Calculated properties

Crystal & Method & Remark & Maximum interstitial hole radius (hole center to nearest nucleus) [Å] \\
\hline
Σ5 (210)[001] symmetric tilt grain boundary in CsCl-type RuAl & r2SCAN & - & 2.08 \\
Σ9 (552)/(-1-12)[1-10] asymmetric tilt grain boundary in bcc W & r2SCAN & - & 2.17 \\
Σ19 (116)[1-10] symmetric tilt grain boundary in fcc Ir & r2SCAN & may depend on the cell's size & 2.07 \\